Computed values

Formula & Space group & Case & Functional & Mean initial-state In 3d5/2 core-level binding energy [eV] & Initial-state ΔEB of In 3d5/2 (max − min over sites) [eV] \\
\hline
bismuth indium telluride Bi3InTe6 & P2/m, #10 & element: In & r²SCAN, initial state alone & 444.59 & 1.01 \\